Calculated properties

* vanadium titanium silicide (VTiSi$_{2}$) [Cmmm]: r²SCAN+rVV10 density of states within about 0.2 eV of the Fermi level 0.590 states/eV per atom
* CaCu5-type SrCu$_{5}$ [P6/mmm]: DFT (PBEsol) density of states within about 0.2 eV of the Fermi level 0.452 states/eV per atom
* La4Hf3O12 [R-3]: DFT (PBE) volume 13.8 Å³ per atom
* ordered Ge$_{0.875}$Sn$_{0.125}$ [Cm]: DFT (PBEsol) volume 24.2 Å³ per atom
* hcp Pd [P63/mmc], +2% biaxial strain in the (10-10) plane, other dimensions held: GFN1-xTB (tight binding) (remark: without LO-TO splitting) highest zone-center phonon frequency 161 cm⁻¹
* Pt$_{2}$Ni$_{6}$GeSi$_{7}$ [Pm], under 5 GPa pressure: PET-OMAD-S (machine-learned potential) volume 12.4 Å³ per atom
* hafnium titanium vanadium oxide (Hf$_{2}$TiVO$_{8}$) [C2/m], (001) plane strained biaxially by -2.4%: PET-OMat-S (machine-learned potential) energy relative to the unstrained cell 12.93 meV/atom, mean in-plane stress, positive in tension -7.509 GPa
* TaPd intermetallic [P4/nmm]: DFT (PBE) density 14.28 g/cm³, mean distance to the nearest neighbour 2.715 Å, lattice constant a 3.313 Å, lattice constant c 6.089 Å, mean distance from the Pd site to its 8 nearest neighbours 2.776 Å
* tantalum zirconium carbide (TaZrC$_{2}$) [P4/mmm]: r2SCAN meta-GGA density of states within about 0.2 eV of the Fermi level 0.269 states/eV per atom, mean Fermi velocity 8.023 10⁵ m/s
* Pb3Se2Te [C2/c], -2.4% biaxial strain in the (100) plane: GFN1-xTB (tight binding) energy relative to the unstrained cell 8.358 meV/atom, mean in-plane stress, positive in tension -1.967 GPa
* Ir$_{2}$Pd intermetallic [I4/mmm], +1.6% biaxial strain parallel to (001), zero out-of-plane strain: DFT-LDA density of states within about 0.2 eV of the Fermi level 1.296 states/eV per atom, mean Fermi velocity 4.048 10⁵ m/s
* Fe$_{3}$CoPt$_{3}$Ni$_{5}$ intermetallic [Pmm2], (001) plane strained biaxially by -2.25%: r2SCAN meta-GGA volume 12.1 Å³ per atom